{"formula": "Mg4ZrAg", "sg": "P4/mmm", "case": "(001) surface, ending in Mg over Ag", "xc": "DFT-r2SCAN", "work function [eV]": 3.05}
{"formula": "SrB6", "sg": "Pm-3m", "case": "(111) surface, ending in 3 B over Sr", "xc": "DFT-r2SCAN", "work function [eV]": 4.29, "observed": "SrB6 (Pm-3m): work function 2.67 eV (Richardson constant 0.14 A/cm2K2)"}
{"formula": "Hf4FeCo", "sg": "I422", "case": "(110) surface plane, half a layer of Hf termination above Hf", "xc": "DFT-r2SCAN", "work function [eV]": 3.43}
{"formula": "CeCu2Zn3", "sg": "P6/mmm", "case": "(10-11) surface plane, Cu termination above CeZn2", "xc": "DFT-r2SCAN", "work function [eV]": 3.76}
{"formula": "Sr2RhPdGa4", "sg": "Amm2", "case": "(001) surface plane, Sr termination above 2 Ga and Rh", "xc": "DFT-r2SCAN", "work function [eV]": 2.25}
{"formula": "Ca5Ag2Ga", "sg": "I4/mcm", "case": "(101) surface plane, Ca termination above Ca and Ag", "xc": "DFT-r2SCAN", "work function [eV]": 2.62}
{"formula": "Hf2ZrC3", "sg": "P-3m1", "case": "(10-10) surface plane, half a layer of ZrC termination above HfC", "xc": "DFT-r2SCAN", "work function [eV]": 3.54}
{"formula": "La5Si3O", "sg": "I4/mcm", "case": "(101) surface plane, Si termination above La", "xc": "DFT-r2SCAN", "work function [eV]": 3.02}
{"formula": "Co2PdNb4Se12", "sg": "C2/m", "case": "(20-1) surface, ending in Se over Se and Se", "xc": "r2SCAN+rVV10", "work function [eV]": 5.49}
{"formula": "D023 hafnium trialuminide", "sg": "I4/mmm", "case": "(101) surface plane, Al termination above Al, Al and Hf", "xc": "DFT-r2SCAN", "work function [eV]": 4.71}
{"formula": "ScFeB4", "sg": "Pbam", "case": "(211) surface plane, ScFeB4 termination above ScFeB4", "xc": "DFT-r2SCAN", "work function [eV]": 4.53}
{"formula": "Sr2LaPt", "sg": "P4/nmm", "case": "(101) surface plane, half a layer of Sr termination above Pt", "xc": "DFT-r2SCAN", "work function [eV]": 2.71}